| compound | space group | method | electronic DOS in a window of about ±0.2 eV centered on the Fermi energy [states/eV per atom] | mean magnitude of the group velocity on the Fermi surface [10⁵ m/s] |
|---|---|---|---|---|
| WRhNi2 | I4/mmm | AM05 | 0.702 | 3.310 |